DFT results

Compound  Symmetry  System  Method  Calculated band gap [eV]
AlCu₂Ru  F-43m  -  WC  0.0
AlBP2  R3m  -0.5% biaxial strain in the (11-20) plane  PBE0@PBE  1.8